r2SCAN+D3(BJ) gives HgZn4STe4 (R3m, No. 160) a mean atomic volume of 27.5 Å^3/atom.
LDA predicts that Ga3AlP2As2 (Cm, No. 8) has a mean atomic volume of 21.0 Å^3/atom.
r2SCAN predicts that Co3Pd (Immm, No. 71) has a mean atomic volume of 12.0 Å^3/atom.
r2SCAN gives CsBaF3 (R3c, No. 161) a mean atomic volume of 24.9 Å^3/atom.
PET-OMAD-S (machine-learned potential) predicts that Sr2Sn4Sb3As (Cm, No. 8) has a mean atomic volume of 30.4 Å^3/atom.
MACE-MPA-0 (machine-learned potential) predicts that Zn2HgTe3 (I212121) has a mean atomic volume of 28.3 Å^3/atom.
HSE03 gives Zr2Zn2Sn (Cmmm, No. 65) a mean atomic volume of 19.0 Å^3/atom.
PET-OMAD-S (machine-learned potential) gives Cd5S3Te2 (R3m, No. 160) a mean atomic volume of 28.3 Å^3/atom.